DFT results

Ta solute atom at the [1-10]-axis Σ11 symmetric tilt CSL boundary on the (332) plane of fcc Cu, Cu substitutional site, 3.6 Å off the boundary plane, 1 solute/1.20 nm²
functional: r²SCAN
remark: this method missed its lab check
segregation energy ΔE_seg from a bulk Cu substitutional site (negative if bound): -0.20 eV